Simulation summary

Q: What does rev-vdW-DF2 give for the band of the O-H stretch of hydrogen-bonded OH bonded to Si (2 modes per cell) at the reacting site before the step Hf-O-H* + InMe3 → Hf-O-InMe2* + CH4 (earlier: HfCl4 binds at O-H and loses Cl as HCl, then H2O replaces the grafted group's Cl with OH, releasing HCl (three times)) on α-cristobalite SiO₂(101) with a single-silanol density of 4.9 nm⁻² (computational cell 1.6 nm² in area) (remark: such values missed their lab check in r2SCAN+rVV10)?
A: The mean harmonic wavenumber weighted by IR intensity is 3206 cm-1.

Q: What does PBEsol give for the band of the antisymmetric stretch of H bonded to B and Ru (mixed with the symmetric stretch of H bonded to B and Ru; the lower in wavenumber of 2 such; one mode per cell) at the reacting site after the step BH3 → BH2* + H* on bare (0001)-oriented Ru (computational cell 1.0 nm² in area) (remark: such values missed their lab check in r2SCAN+rVV10; the product may have lower forms)?
A: The harmonic frequency is 898 cm-1.

Q: What does r2SCAN give for Al on Ga's site next to B on Ga's site in wurtzite GaN (P63mc) (charge +1, Cs symmetry, local vibrational mode: the 6th highest of 10 found about its light atoms, in a phonon gap) (remark: its lab check passed, but had no case like this; further local modes may be missing)?
A: The harmonic vibrational frequency is 418 cm-1 and the mode wavenumber in the harmonic approximation (defect B as B-10 rather than B-11) is 424 cm-1.

Q: What does r²SCAN+rVV10 give for the band of the antisymmetric Si-C stretch of CH3 bonded to Si (mixed with the rock of CH3 bonded to Si; the higher in wavenumber of 2 such; one mode per cell) at the reacting site after the step SiMe3Cl → SiMe3* + Cl* on bare Si(100), with buckled dimers (p(2×2)) (1.2 nm² cell) (remark: the product may have lower forms)?
A: The harmonic frequency is 744 cm-1.

Q: What does PBEsol give for the band of the antisymmetric deformation of CH3 bonded to C (mixed with the bend of CH bonded to two C and Ru; 2 modes per cell) at the reacting site after the step Ru(EtCp)2 → C14H17Ru* + H* (Ru(EtCp)2 dissociates at a C-H bond of an ethyl's CH3) on bare (111)-oriented Ir (computational cell 1.0 nm² in area) (remark: such values missed their lab check in r2SCAN+rVV10; the product may have lower forms)?
A: The mean harmonic wavenumber weighted by IR intensity is 1415 cm-1.

Q: What does r²SCAN+rVV10 give for the band of the antisymmetric Si-C stretch of CH3 bonded to Si (mixed with the rock of CH3 bonded to Si; one mode per cell) at the reacting site after the step SiMe3(NMe2) → SiMe3* + NMe2* on bare buckled-dimer Ge(100)-p(2×2) surface (computational cell 1.3 nm² in area) (remark: the product may have lower forms)?
A: The harmonic frequency is 704 cm-1 and the harmonic freq. (deuterated, H → D) is 551 cm-1.

Q: What does RPBE at r²SCAN's lattice give for the beryllium–lithium complex (Be_Ga–Liᵢ) in gallium arsenide (GaAs) (charge 0, C3v symmetry, local vibrational mode: the 2nd highest of 4, 2-fold degenerate) (remark: may depend on the cell's size and k-points)?
A: The harmonic vibrational frequency is 446 cm-1.

Task: estimate the r²SCAN+rVV10 result for the band of the bend of OH bonded to Ga and In (the lower in wavenumber of 2 such; one mode per cell) at the reacting site after the step O-SiH2(NHtBu)* + H2O → O-SiH2(OH)* + tBuNH2 (earlier: SiH2(NHtBu)2 binds at O-H and loses NHtBu as tBuNH2) on amorphous InGaZnO₄ with 6.9 OH/nm² (computational cell 1.2 nm² in area) (remark: such values missed their lab check in r2SCAN+rVV10; one small patch, and a learned potential made the glass; the product may have lower forms).
Answer: harmonic frequency 469 cm-1 and harmonic freq. (deuterated, H → D) 388 cm-1

Q: What does r2SCAN give for the aluminum–hydrogen complex (Al_La–Hᵢ) in hexagonal lanthanum oxide (charge -1, Cs symmetry, local vibrational mode: the 7th highest of 7, mainly a stretch of O-Al) (remark: its lab check passed, but had no case like this)?
A: The harmonic vibrational frequency is 606 cm-1 and the ¹⁸O-labelled mode wavenumber in the harmonic approximation (label replacing one ¹⁶O at 1.81 Å from the Al of the defect) is 594 cm-1.

Task: estimate the r²SCAN+rVV10 result for a gain peak (mostly the N-H stretch of hydrogen-bonded NH2 bonded to Si) in the infrared difference spectrum (after less before, reacting groups only, field normal to the surface, 20 cm-1 line width) of the step N-HfCl2(NH2)* + NH3 → N-HfCl(NH2)2* + HCl (earlier: HfCl4 binds at N-H and loses Cl as HCl, then NH3 replaces the grafted group's Cl with NH2, releasing HCl) on β-Si₃N₄(0001) with 6.0 NH₂/nm² and 6.0 NH/nm² (computational cell 1.5 nm² in area) (remark: such values missed their lab check in r2SCAN+rVV10; the product may have lower forms).
Answer: harmonic frequency 3282 cm-1

Task: estimate the r²SCAN+rVV10 result for the band of the antisymmetric C-H stretch of CH3 bonded to N (2 modes per cell) at the reacting site before the step NMe2* + H* → HNMe2 (earlier: HNMe2 dissociates at a bond to H) on bare Mo(110) (1.1 nm² cell) (remark: such values missed their lab check in r2SCAN+rVV10).
Answer: mean harmonic wavenumber weighted by IR intensity 3028 cm-1, Morse-corrected vibrational frequency 2876 cm-1 and harmonic freq. (deuterated, H → D) 2246 cm-1

Q: What does rev-vdW-DF2 give for the band of the bend of OH bonded to two Hf (the higher in wavenumber of 2 such; 2 modes per cell) at the reacting site before the step O-H* + SiH3(NSi2H6) → O-SiH3* + disilazane on hydroxyl-terminated monoclinic HfO₂(1̄11) with 2.3 terminal and 2.3 bridged OH per nm² (computational cell 1.3 nm² in area) (remark: such values missed their lab check in r2SCAN+rVV10)?
A: The mean harmonic wavenumber weighted by IR intensity is 1075 cm-1.